Calculated properties

1. KCdGe in P21/c: r²SCAN volume 27.9 Å³/atom
2. NdGaSb2 in I-42d, no. 122: r²SCAN+rVV10 volume 26.4 Å³/atom